## La2InGa2 (space group No. 65)
r²SCAN results
enthalpy of formation: -0.73 eV atom⁻¹

## Y5ZnAl4 (space group No. 123)
r²SCAN results
electric field gradient Vzz at Zn: 1.44 ×10²¹ V/m²
asymmetry parameter of the electric field gradient at Zn: 0.00
magnitude of the Zn quadrupole coupling constant: 4.25 MHz
maximum zinc nuclear quadrupole resonance (NQR) frequency: 1.28 MHz